Calculations on ZrInAl (I41/amd) with r2SCAN meta-GGA yield a heat of formation of -0.5 eV atom⁻¹.
Calculations on La16Mo7TeO48 (Cm) with HSEsol yield a heat of formation of -2.9 eV atom⁻¹.